Simulation summary

zincblende GaP (F-43m), point defect Ga_{P}, charge -1, spin 1/2, about Cs symmetry, nucleus: Ga with 1 Ga at 2.35 Å and 3 P at 2.37 to 2.38 Å, 2.35 Å from the atom with the most spin by PBEsol on HSE06 geometries → net spin on the atom (in its Voronoi cell) 0.006 electrons
4H-SiC (P63mc), Ga_{Si}-Ga_{Si} pair, 4H polytype, charge -1, spin 1/2, on the hexagonal site of Si and the hexagonal site of Si, about Cs symmetry, nucleus: C with 2 Si at 1.82 to 1.83 Å and 2 Ga at 2.01 to 2.03 Å, with the most spin by r²SCAN on HSE06 geometries → net spin on the atom (in its Voronoi cell) 0.300 electrons
monoclinic ZrO2, Al_{Zr}-V_{O} pair, charge 0, spin 1/2, on the O site with 3 Zr at a mean 2.09 Å, about C1 symmetry, nucleus: Zr with 7 O at 2.07 to 2.29 Å, 3.4 Å from the atom with the most spin by r²SCAN on HSE06 geometries → net spin on the atom (in its Voronoi cell) 0.009 electrons
zincblende GaAs (F-43m), Ga_{As}-V_{As} pair, charge 0, spin 1/2, about C1 symmetry, nucleus: Ga with 1 Ga at 2.41 Å and 3 As at 2.45 to 2.50 Å, 2.41 Å from the atom with the most spin by DD-PBE0 on HSE06 geometries → net spin on the atom (in its Voronoi cell) 0.020 electrons
tetragonal TiSrO3, point defect Ag_{Ti}, charge -2, spin 1/2, about Ci symmetry, nucleus: Ag with 6 O at 2.07 to 2.24 Å, part of the defect and with the most spin by HSE (remark: some of the distortion may be the host's own) → net spin on the atom (in its Voronoi cell) 0.555 electrons, net s spin on the atom (in its PAW sphere) -0.002 electrons, net p spin on the atom (in its PAW sphere) -0.004 electrons, net d spin on the atom (in its PAW sphere) 0.569 electrons
diamond-cubic Ge (Fd-3m), vanadium interstitial defect, at the measured lattice, charge +1, spin 2, about Td symmetry, nucleus: Ge with 4 Ge at 2.45 Å, 6.33 Å from the atom with the most spin, mean of 24 alike by r²SCAN on HSE06 geometries (remark: a mean over unlike nuclei or directions) → net spin on the atom (in its Voronoi cell) 0.004 electrons
Si-I, Al_{Si}-Te_{Si} pair, charge 0, spin 1/2, about C3v symmetry, nucleus: Si with 4 Si at 2.35 to 2.36 Å, 5.77 Å from the atom with the most spin, mean of 3 alike by DD-PBE0 on HSE06 geometries (remark: the cell is far too small for this state) → net spin on the atom (in its Voronoi cell) 0.004 electrons
cubic Y2O3, point defect Sn_{Y}, charge -2, spin 1/2, on the Y site with 6 O at a mean 2.28 Å, about C3 symmetry, nucleus: Y with 6 O at 2.21 to 2.36 Å, 3.56 Å from the atom with the most spin, mean of 3 alike by PBEsol on HSE06 geometries (remark: this charge is never the stable one) → net spin on the atom (in its Voronoi cell) 0.066 electrons
alpha-Al2O3, C_{Al}-Ga_{Al} pair, charge +3, spin 1, about C1 symmetry, nucleus: Al with 6 O at 1.83 to 2.00 Å, 3.26 Å from the atom with the most spin by DD-PBE0 on HSE06 geometries → net spin on the atom (in its Voronoi cell) -0.010 electrons
monoclinic HfO2 (P21/c), Si on Hf's site next to Ti on Hf's site, charge +1, spin 1/2, about C1 symmetry, nucleus: Si with 5 O at 1.70 to 1.88 Å, part of the defect, 1.77 Å from the atom with the most spin by DD-PBE0 on HSE06 geometries (remark: a lower, rearranged state exists) → net spin on the atom (in its Voronoi cell) -0.007 electrons
rutile GeO2 (P42/mnm), Mo on Ge's site, charge +1, spin 1/2, about D2h symmetry, nucleus: Ge with 6 O at 1.85 to 1.92 Å, 2.94 Å from the atom with the most spin, mean of 2 alike by PBEsol on HSE06 geometries → net spin on the atom (in its Voronoi cell) 0.021 electrons
alpha-quartz SiO2 (P3221), As on Si's site next to Sn on Si's site, charge 0, spin 1/2, about C1 symmetry, nucleus: Si with 4 O at 1.61 to 1.62 Å, 3.15 Å from the atom with the most spin by DD-PBE0 on HSE06 geometries (remark: this charge is never the stable one) → net spin on the atom (in its Voronoi cell) 0.009 electrons
rutile SnO2, vanadium replacing Sn, charge 0, spin 1/2, about D2h symmetry, nucleus: V with 6 O at 1.95 to 1.97 Å, part of the defect and with the most spin by HSE → net spin on the atom (in its Voronoi cell) 1.007 electrons, net s spin on the atom (in its PAW sphere) 0.008 electrons, net p spin on the atom (in its PAW sphere) 0.009 electrons, net d spin on the atom (in its PAW sphere) 0.988 electrons
zinc-blende SiGe (F-43m), Ni on Si's site, an ordered alloy, charge -2, spin 1, about C3v symmetry, nucleus: Ge with 4 Si at 2.40 to 2.41 Å, 6.05 Å from the atom with the most spin, mean of 6 alike by r²SCAN on HSE06 geometries → net spin on the atom (in its Voronoi cell) 0.022 electrons
ZrHfO4 (Pc), Sr_{Hf}-W_{Hf} pair, polar orthorhombic phase, Hf and Zr in alternate (001) planes, charge -2, spin 1, about C1 symmetry, nucleus: W with 7 O at 2.00 to 2.20 Å, part of the defect and with the most spin by DD-PBE0 on HSE06 geometries → net spin on the atom (in its Voronoi cell) 1.489 electrons
hafnon (HfSiO4), point defect Fe_{Hf}, charge -1, spin 5/2, about D2d symmetry, nucleus: Si with 4 O at 1.62 to 1.63 Å, 3.56 Å from the atom with the most spin, mean of 4 alike by PBEsol on HSE06 geometries → net spin on the atom (in its Voronoi cell) 0.007 electrons